Simulation summary

[RPBE on r2SCAN geometries] antimony in place of an ruthenium atom in amorphous Ru₈₀P₂₀, site average (remark: not checked against measurements; a learned potential made the glass; some hops end in hardly any well; sites were chosen for an easy hop of the host's atom): activation barrier for a jump into an adjacent vacant Ru site = 0.55 eV